Simulation summary

crystal & case & method & remark & transition level above valence band of amorphous InGaZn4O7 (+2/+1) [eV] \\
\hline
Zn-site W with added H close to the a-HfO$_2$/a-InGaZn$_4$O$_7$ interface & 0.3 Å into the amorphous HfO2 from interface 1 & TASK & one site in one model; one charge is only metastable; the glass itself may hold the carrier; includes a wider rearrangement of the stack; its depth differs with its charge; the same calculation in HSE06 missed its lab check & 2.49 \\